Simulation summary

crystal & space group & method & avg. NN distance at the Sr site (8 neighbors) [angstrom] \\
\hline
SrS$_{2}$ & C2/c, #15 & r²SCAN & 3.065 \\